crystal; space group; case; functional; distance of the lanthanum atom from its nominal lattice position [Å]
aluminum antimonide (AlSb); F-43m, #216; point defect La_Al, uncharged defect, lanthanum relaxed away from the ideal site, effectively an interstitial with an adjacent vacancy; DFT (r2SCAN); 1.14